* Pb atom dissolved interstitially in amorphous Al2O3, average of the lowest-energy sites of the cells: r²SCAN+rVV10 on r²SCAN geometries (remark: not checked against measurements; a learned potential made the glass; charge or spin leaves the guest in some cells) (2+/0) charge transition level above the VBM 2.88 eV
* wurtzite GaN in P63mc, Zr on Ga's site, charge +1, no free-carrier scattering, 1e20 defects/cm³, averaged over directions: HSE06 (partly with r²SCAN force constants) + T-matrix and Boltzmann transport (remark: the same calculation in r2SCAN missed its lab check on dopants that give free carriers; the defect's scattering is probably a little low; from a small supercell, whose images affect the defect strongly) κ_lat at 300 K with boundary scattering (L = 20 nm) 18.4 W/(m·K), κ_lat at 300 K with boundary scattering (L = 100 nm) 45.0 W/(m·K), κ_lat at 300 K with boundary scattering (L = 1000 nm) 90.7 W/(m·K)
* near-interface Ge dangling bond with three Ge–Si back bonds in the SiO2/unstrained Si0.75Ge0.25(001) system, 0.5 Å into the Si0.75Ge0.25 from interface 2, total charge 0, reaction: Ge• + H2 → Ge-H + H: HSE06 (remark: one path at one site in one model; the released atom ends up bonded, not free; this method missed its lab check) reverse activation energy 0.95 eV
* BaAg in No. 62, structure optimized with r2SCAN, axes chosen so that a > c > b: PBEsol ballistic conductance per unit area across the (111) plane 0.283 ×10¹⁵ S/m²
* gas-phase DI process e⁻ + SeH(CF3) → 2e⁻ + SeH⁺ + CF3: r²SCAN-D4//ωB97X-D3(BJ) (remark: not checked against measurements) thermochemical threshold at 0 K 12.41 eV
* oxygen vacancy near the a-Al2O3/a-InGa3Zn2O8 interface, 6.7 Å into the amorphous InGa3Zn2O8 from interface 2, total charge +2, reaction: H in the O vacancy + H on a nearby anion → the vacancy + H2: HSE06 + transition-state theory with a kT/h prefactor (remark: one path at one site in one model; the reactants have a lower arrangement; not checked against measurements) decadic logarithm of the forward rate constant in 1/s, corrected for zero-point energy, at 125 °C -1.1, decadic logarithm of the forward rate constant in 1/s, corrected for zero-point energy, at 400 °C 4.8
* polar orthorhombic (Pca21) ZrO2 with Gd on 6.25% of the cation sites and compensating vacancies on 1.56% of the O sites, clamped to the polar phase's (001) plane at -2% biaxial strain, in its own lowest orientation, one quasi-random Zr30Gd2O63 cell: r²SCAN+rVV10 average Bader charge of Gd 2.21 e, average Bader charge of Zr 2.68 e, average Bader charge of O -1.35 e
* Hf0.5Zr0.5O2 in the tetragonal P42/nmc structure with Ga replacing 12.5% of the cations, charge-balanced by vacancies on 3.12% of the O sites, epitaxial constraint: polar phase (001), biaxial strain -2%, orientation of lowest energy for this phase, 1 SQS, Hf14Zr14Ga4O62: r²SCAN+rVV10 (remark: not checked against measurements; the tetragonal cell is distorted, and is tetragonal only on average) short lattice constant of the pseudocubic cell 4.915 Å, second-longest pseudocubic lattice parameter 5.115 Å, largest pseudocubic lattice parameter 5.146 Å